Computed values

Formula; Space group; Theory; Bulk modulus B0 [GPa]
PtPd5; P-6m2; EAM (force field); 209
tetragonal ordered SrSe0.75Te0.25; I4/mmm, #139; PET-OMAD-S (machine-learned potential); 45
hexagonal VMo2CrN4; P-6m2, #187; DFT (PBEsol); 376
GaAl4PAs4; Imm2; DFT (PBEsol); 74
tetragonal Mn2AlSi; P4/mmm, #123; PET-OMat-S (machine-learned potential); 166
tetragonal ordered Mg0.5Zn0.5Ge0.5Si0.5As2; I-4, #82; MACE-MPA-0+D3(BJ) (machine-learned potential); 70
monoclinic Ba4Cu3; C2/m, #12; PET-OMat-S (machine-learned potential); 16
orthorhombic ordered Co2HfSi1.5Ge0.5; Amm2, #38; SevenNet-l3i5 (machine-learned potential); 183